Simulation summary

ClO₈P₂Pu (C2/m, monoclinic) / r2SCAN / site moments (Pu): 3.40 μB / site moments (Cl): -0.15 μB